Calculated properties

Calculations on valence-band holes in barium metavanadate (BaV₂O₆) [P3̄1m] with HSE06 + SOC yield a 600 K Seebeck coefficient when doped to 1e+18 carriers per cubic centimeter of 609 μV K⁻¹, a 600 K Seebeck coefficient when doped to 1e+19 carriers per cubic centimeter of 412 μV K⁻¹, a 600 K Seebeck coefficient when doped to 1e+20 carriers per cubic centimeter of 227 μV K⁻¹ and a 600 K Seebeck coefficient when doped to 1e+21 carriers per cubic centimeter of 118 μV K⁻¹.
Calculations on free carriers (electrons) in tetragonal strontium hafnate [I4/mcm] with r2SCAN + SOC yield a 600 K Seebeck coefficient when doped to 1e+18 carriers per cubic centimeter of -586 μV K⁻¹, a 600 K Seebeck coefficient when doped to 1e+19 carriers per cubic centimeter of -390 μV K⁻¹, a 600 K Seebeck coefficient when doped to 1e+20 carriers per cubic centimeter of -212 μV K⁻¹ and a 600 K Seebeck coefficient when doped to 1e+21 carriers per cubic centimeter of -86 μV K⁻¹.
Calculations on free carriers (electrons) in yttrium borate (YBO₃) [Cmcm] with r2SCAN + SOC yield a 600 K Seebeck coefficient when doped to 1e+18 carriers per cubic centimeter of -731 μV K⁻¹, a 600 K Seebeck coefficient when doped to 1e+19 carriers per cubic centimeter of -533 μV K⁻¹, a 600 K Seebeck coefficient when doped to 1e+20 carriers per cubic centimeter of -335 μV K⁻¹ and a 600 K Seebeck coefficient when doped to 1e+21 carriers per cubic centimeter of -151 μV K⁻¹.
Calculations on electrons in BaGeB2Se6 [P1] with r2SCAN + SOC yield a 600 K Seebeck coefficient when doped to 1e+18 carriers per cubic centimeter of -729 μV K⁻¹, a 600 K Seebeck coefficient when doped to 1e+19 carriers per cubic centimeter of -530 μV K⁻¹, a 600 K Seebeck coefficient when doped to 1e+20 carriers per cubic centimeter of -333 μV K⁻¹ and a 600 K Seebeck coefficient when doped to 1e+21 carriers per cubic centimeter of -138 μV K⁻¹.